When tetragonal Ag$_5$(PO$_4$)Te [P4/nmm, tetragonal] is calculated with r²SCAN, the distance to the next valence band is 0.00 eV.